First-principles data

cubic LiHfIrGe in F-43m / WC / directionally averaged hole effective mass (harmonic mean): 0.633 m_0 / Hill-averaged shear modulus G<sub>H</sub>: 74.11 GPa / modulus of elasticity (Hill average): 193.4 GPa / C<sub>11</sub>: 221.6 GPa / C<sub>12</sub>: 136.7 GPa
tetragonal Mn<sub>3</sub>Pt in P-4m2, +1.6% [100] uniaxial strain, lateral dimensions fixed / GGA-PBEsol / mean nearest-neighbour distance: 2.570 Å / shortest center-to-vertex distance in the Pt coordination polyhedron: 2.573 Å / distance from platinum to the furthest atom in its first coordination sphere: 2.699 Å
orthorhombic MoRu<sub>3</sub>Ni<sub>2</sub> in Amm2, uniaxial strain ∥ [100]: +2% / GGA-PBEsol / computed VBM–CBM gap: 0.0 eV
cubic Ag<sub>4</sub>SbBi in F-43m / WC / DOS near E<sub>F</sub> (about ±0.2 eV): 0.336 states/eV per atom
Fe7Sn in I4/mmm / r²SCAN / DOS near E<sub>F</sub> (about ±0.2 eV): 0.511 states/eV per atom / degree of spin polarisation around E<sub>F</sub>: -32.10 % / max. atomic spin moment m<sub>s</sub>: 2.676 μ_B
monoclinic TiTaSnS<sub>6</sub> in Cm / r2SCAN+rVV10 / mass density: 4.764 g/cm^3 / mean nearest-neighbour distance: 2.453 Å / length of lattice vector a: 18.58 Å / length of lattice vector b: 3.484 Å / cell parameter along the c axis: 5.816 Å / β angle of the conventional unit cell: 90.34 deg
KYNiCl6 in P312 / DFT-LDA / max. atomic spin moment m<sub>s</sub>: 1.427 μ_B
rhombohedral Zr<sub>2</sub>WTi<sub>2</sub>C<sub>5</sub> in R-3m, under 8 GPa pressure / r²SCAN / volumetric change: -2.781 %
Zr2STe3 in Pm / vdW-DF (remark: doubtful: it includes the strain energy of another functional's geometry) / enthalpy of formation: -1.1 eV atom⁻¹
rhombohedral Hf<sub>2</sub>GaAl<sub>3</sub> in R-3m / r²SCAN / C<sub>44</sub>: 105.1 GPa / Poisson's ratio from the Hill-averaged bulk and shear moduli: 0.184 / longitudinal wave velocity of the polycrystalline aggregate: 5.635 km/s / v<sub>t</sub> (polycrystal): 3.506 km/s / θ<sub>D</sub>^el: 448.5 K
tetragonal Pb<sub>2</sub>CaNBi in P4/mmm / PET-OMat-S (machine-learned potential) (remark: without LO-TO splitting) / highest phonon wavenumber at q = 0 (without LO–TO splitting): 365 cm⁻¹
monoclinic Cd<sub>3</sub>SbBr<sub>3</sub> in Pm / SCAN / computed direct band gap: 0.828 eV